Computed values

| compound | space group | system | method | remark | calculated bandgap energy [eV] |
|---|---|---|---|---|---|
| K₂IrO₄ | C2/m | - | HSE06 | doubtful | 1.17 |
| Sc₄Pt₂CuZn(112̄0) slab | R3̄m | film thickness 11.5 Å | HISS | - | 0.00 |
| ScZrRuAg | P4mm | - | GGA-PBEsol | - | 0.00 |
| SbVS₄ | C2/m | 2D sheet, layer number N = 1 | PBEsol+DMFT | - | 0.00 |